Calculated properties

Na₇LiGe₂O₈ [No. 2] by HSE06 -> calculated band gap 4.76 eV
Rb₂BaPt₂Te₄ [No. 71] by r²SCAN+rVV10 -> mean atomic volume 33.0 Å3/atom
Fe₂ScO₆ [No. 162] by PBE -> largest local moment 1.75 Bohr magnetons, μ_0M 0.00 T, magnetic energy difference ΔE = E_other − E_FM (lowest-energy other order) -24.4 meV per magnetic atom
YRh₅ [No. 216] by PBE -> bulk modulus B 144 GPa
Pd₅Be₂Tl [No. 123] by r2SCAN -> calculated band gap 0.00 eV
ordered Rb₀.₂₅Li₀.₇₅Br [No. 31] by PBE -> calculated band gap 4.35 eV
Ba₃W₂O₉ [No. 164] by r2SCAN -> net magnetic moment μ 0.00 Bohr magnetons per atom
KCu₂NbSe₄ [No. 40] by r²SCAN+rVV10 -> calculated band gap 1.59 eV
K₂CuMnF₆ [No. 127] by PBE+U -> ρ_calc 3.47 g/cm3
La₅V₃N₁₀ [No. 99] by r2SCAN -> calculated band gap 0.00 eV
ScCoH₆ [No. 166] by r2SCAN -> mean atomic volume 6.7 Å3/atom
SmTlPb₂ [No. 63] by r2SCAN -> E_form -0.37 eV atom⁻¹
Al₂VBO₆ [No. 62] by r²SCAN+U -> largest local moment 1.47 Bohr magnetons, μ_0M 0.00 T, magnetic energy difference ΔE = E_other − E_FM (lowest-energy other order) -3 meV per magnetic atom
cadmium orthovanadate [No. 12] by r2SCAN -> ρ_calc 5.49 g/cm3, energy relative to competing phases -4 meV/atom, atomization energy per atom 4.75 eV atom⁻¹
HfBO [No. 164] by r²SCAN+rVV10 -> ρ_calc 9.66 g/cm3, energy relative to competing phases 388 meV/atom, atomization energy per atom 7.37 eV atom⁻¹, DOS at the Fermi level 0.17 per eV per atom
V(OH)₃ [No. 9] by r2SCAN -> E_form -1.60 eV atom⁻¹
Pb₂ZnF₆ [No. 64] by r2SCAN -> mean atomic volume 13.7 Å3/atom
LiCaCrF6 [P-31c], element: Cr by PBEsol+U+V (U and V by linear response) -> DFT+U+V bandgap E_g (PBEsol functional) 6.02 eV
OsSbAs [No. 19] by r2SCAN -> E_form -0.14 eV atom⁻¹
La₄Sn₂BrCl₃ [No. 156] by HSE06 -> calculated band gap 0.46 eV
Np₃Ru₂Hg [No. 123] by PBE -> E_form 0.07 eV atom⁻¹
Ca₂Ni₅Zn₅ [No. 65] by r2SCAN -> mean atomic volume 14.9 Å3/atom
KMnFeF₆ [No. 216] by r²SCAN+rVV10 -> mean atomic volume 14.2 Å3/atom
ScGaF₆ [No. 148], NSP calculation by r2SCAN -> ρ_calc 3.56 g/cm3, atomization energy per atom 5.10 eV atom⁻¹